First-principles data

| Formula | Symmetry | Theory | Formation energy [eV per atom] |
|---|---|---|---|
| NaSi2 | P4_132 | PBEsol | 0.1 |